crystal & symmetry & case & method & result \\
\hline
Cd6HgS3Se4 & R3m & - & r2SCAN meta-GGA & cell volume per atom 22 Å^3/atom \\
Co3TaB2 & P6/mmm & - & r2SCAN meta-GGA & formation energy -0.3 eV per atom \\
PdNiSn & P4/nmm & - & PBEsol+SOC & near-Fermi-level density of states (DOS, window half-width ≈ 0.2 eV) 0.260 states/eV per atom \\
La3Rh4Sn4 & Immm & - & LAK & near-Fermi-level density of states (DOS, window half-width ≈ 0.4 eV) 0.576 states/eV per atom \\
BaAsO3 & Fm-3m & - & rSCAN & computed E_gap 0.8 eV \\
BiMgCsCl6 & P312 & under 3 GPa & r2SCAN meta-GGA & cell volume per atom 29 Å^3/atom \\
CoIrTi2 & R-3m & - & r2SCAN meta-GGA & near-Fermi-level density of states (DOS, window half-width ≈ 0.4 eV) 0.518 states/eV per atom; largest local spin magnetic moment μ_spin 1.639 μ_B \\
ULi3O4 & P2/c & - & SevenNet-l3i5 (machine-learned potential) & polycrystalline shear modulus in the Voigt-Reuss-Hill approximation 28.38 GPa; Hill Young's modulus EH 74.95 GPa; maximum phonon frequency at Γ (simulation cell) 670.1 1/cm; energy relative to the I4/mmm ordering 49.21 meV atom⁻¹; isotropic Poisson ratio (VRH) 0.320; speed of sound (longitudinal, polycrystalline) 4.230 km s⁻¹ \\